Calculated properties

formula	symmetry	case	observed	functional	remark	highest phonon wavenumber at q = 0 (without LO–TO splitting) [cm⁻¹]
γ-InSe	R3m	+0.75% uniaxial strain along [11-20]	unstrained InSe (γ (3R), R3m): highest zone-centre phonon = 225 cm⁻¹ (single crystal, A1 nonpolar mode, Raman scattering)	PBE+D3(BJ)	without LO-TO splitting	221
Ge₉Si	I4̄m2, No. 119	+3.6% shear, axes [001] and [100]	-	PBEsol	without LO-TO splitting	391
ScAlN₂	P3m1, No. 156	at 12 GPa	-	PBE	without LO-TO splitting	696
NbTi₅C₂N₂	C2, No. 5	-	-	MACE-MPA-0 (machine-learned potential)	without LO-TO splitting	611
cubic LaAlO3	Pm-3m	+1.6% biaxial strain in the (001) plane	-	PBE	without LO-TO splitting	690
Na₄CTe₆O	P6̄2m, No. 189	-	-	SevenNet-0 (machine-learned potential)	doubtful: it relaxed to a cell whose proportions differ from the given one's by over 8%; without LO-TO splitting	628
Hf₂ZrC₃	I4/mmm, No. 139	-	-	PET-OMat-S (machine-learned potential)	without LO-TO splitting	613
CoHfO3	R3c	-	-	MACE-MPA-0 (machine-learned potential)	without LO-TO splitting	715